We ran rVV10 on PbZnTe2 (space group R3m, no. 160) (+2% biaxial strain in the (0001) plane) and found that its lowest optical phonon at the zone centre (negative if imaginary) is 22.12 cm⁻¹.